Computed values

BaGa₂Te₄ (Cccm, #66) | HSE (remark: without LO-TO splitting) | maximum zone-center phonon frequency (no LO-TO splitting) 239 cm^-1
In₂Al₂NP₃ (Amm2, #38), keeping the In₂Al₂NAs₃ lattice | HSE (remark: without LO-TO splitting) | maximum zone-center phonon frequency (no LO-TO splitting) 537 cm^-1
Be₂Si (Fm3̄m, #225) | HSE (remark: without LO-TO splitting) | maximum zone-center phonon frequency (no LO-TO splitting) 451 cm^-1
Na₄AuIBrCl (P2/m, #10), uniaxial ε_[001] = +1.6%, ε_⊥ = 0 | GGA-PBEsol (remark: without LO-TO splitting) | maximum zone-center phonon frequency (no LO-TO splitting) 193 cm^-1